Simulation summary

With HSE06 hybrid DFT, we obtain for Se on Si's site in diamond cubic Si (Fd-3m) (charge +1, spin 1/2, about Td symmetry, nucleus: Si with 4 Si at 2.34 to 2.36 Å, 2.34 Å from the atom with the most spin, mean of 12 alike) (remark: the isotropic part lacks core polarization) a Si-29 contact hyperfine constant of 5.26 MHz and a ²⁹Si dipolar hyperfine coupling T (A∥ = a_iso + 2T) of 0.23 MHz.